DFT results

* Ni7Al (I4/mmm): vdW-DF net moment 0.31 μB per atom
* Sn2N2Se (P6_3/mmc): SevenNet-l3i5 (machine-learned potential) (remark: without LO-TO splitting) top optical phonon 497 cm⁻¹